formula  space group  system  functional  result
Ti2VCN2  P-3m1, #164  -  SevenNet-0 (machine-learned potential)  lowest optical-branch frequency at the BZ center (negative for an imaginary mode) 105.0 1/cm
ordered Hf0.25Ti0.75O2  Cmmm, #65  +1% biaxial strain in the (001) plane, other dimensions held  SevenNet-l3i5 (machine-learned potential)  E(ε) − E(0) 2.962 meV atom⁻¹; ⟨σ∥⟩ (tension positive) 4.123 GPa